| Formula | Space group | Method | Result |
|---|---|---|---|
| triclinic C19H15NO2 | P-1 | HSE06 | calculated least direct gap 2.78 eV; calculated band gap with spin-orbit coupling 2.70 eV |
| Y2Te3 | P-1 | r2SCAN+rVV10 | mean Bader basin volume (Y) 16.3 Å³; mean Bader basin volume (Te) 47.3 Å³ |
| monoclinic cesium scandium zirconium sulfide Cs2Sc2ZrS6 | C2/m | r2SCAN+rVV10 shifted to the HSE06 gap | refractive index at long wavelengths 2.32; electronic permittivity 5.38; refractive index at 589 nm 2.49; birefringence at long wavelengths 0.167; birefringence at 589 nm 0.244; onset of direct absorption at 1 per μm 3.21 eV |
| CaBi2(O2)(PO4)2 | Fdd2 | r2SCAN | electrons per atom (filled shells, O 2p) 5.0; band centre from the valence band top (filled shells, O 2p) -4.02 eV |